DFT results

rev-vdW-DF2 predicts that the band of the bend of CH bonded to two C and Ru (mixed with the C-C stretch of CH bonded to two C and Ru; wag of CH2 bonded to two C; the 2nd highest in wavenumber of 5 such; one mode per cell) at the reacting site after the step O-H* + Ru(EtCp)(dmpd) → O-Ru(EtCp)* + Hdmpd (dmpd = 2,4-dimethylpentadienyl) on (101)-oriented alpha-cristobalite SiO₂ with 4.9 Q3 Si-OH surface sites per nm² (1.6 nm² supercell) (remark: such values missed their lab check in r2SCAN+rVV10; the product may have lower forms) has a harmonic vibrational frequency of 1296 1/cm.
PBEsol at r2SCAN's lattice gives interstitial carbon paired with tin at a substitutional site in diamond cubic silicon in Fd3̄m (charge 0, Cs symmetry, local vibrational mode: the 2nd highest of 3) a harmonic wavenumber for a supercell of 64 lattice sites with single-k-point sampling of 852 1/cm.